crystal, space group, theory, θD from elastic constants [K]
Ca2HfNbN4, "P2/m, no. 10", DFT (PBEsol), 656.5